Computed values

PBEsol run on AlIn6P5Sb2 (R3m) finished: calculated band gap = 0.00 eV